Crystal; Symmetry; Case; Functional; Result
lanthanum oxide (La₂O₃); R-3c; (01-12) surface plane; r2SCAN+rVV10; E_surf 0.93 J m⁻²
Gd₂LuYSi₂O₁₀; P-1; -; a calculation of Ce³⁺'s light (r2SCAN+U ΔSCF and a learned potential's force constants); spectral width of each of the two Ce³⁺ luminescence bands at T = 300 K 363 meV
manganese cobalt germanide MnCoGe₂; P2₁; -; r2SCAN; "shear modulus G 72 GPa; Young's modulus 180 GPa"
Cd₆(OH)S₅Cl; P2₁/m; -; HSE06+D3; V/N 22.1 Å^3/atom
indium molybdenum oxide InMoO₂; P2₁/m; -; r2SCAN+rVV10; magnetic moment per atom 0.00 μB per atom
Ba₄Pt₂HfTiO₁₂; R-3m; K substitutional on Ba (K_Ba); r2SCAN+rVV10, against HSE06's band edges; "EA − EV of the dopant 0.38 eV; distance of the deepest charge transition level from the closer band edge 0.38 eV"
indium hafnium nitride In₂Hf₄N₃; R-3m; -; r2SCAN; "shear modulus G 89.6 GPa; Young's modulus 226 GPa"
Ba₂LuBO₂N₂(010) slab; C2/m; -; r2SCAN; E_surf 0.94 J m⁻²
TiRuTe; F-43m; -; HSE06; calculated band gap 1.67 eV
ThHfSi2O8; I-4m2; -; r2SCAN; "mass density 6.79 g/cc; cohesive energy per atom 7.17 eV per atom"
Sr₃Ga₂SnGe₃O₁₄(10-10) slab; P321; -; r2SCAN; E_surf 1.15 J m⁻²
lutetium aluminum sulfide LuAl₃S₆; R3m; -; HSE06+D3; magnetic moment per atom 0.00 μB per atom
Mg₄HfSn₄GeF₃₀; P-1; -; r2SCAN; ΔHf -3.18 eV per atom
TaNb2B6; P6/mmm; -; r2SCAN; bulk modulus B 303 GPa
calcium copper magnesium oxide Ca₃Cu₁₂MgO₁₆; Fm-3; -; HSE06; magnetic moment per atom 0.00 μB per atom
SrZr(BO₃)₂; R-3; -; r2SCAN; V/N 12.2 Å^3/atom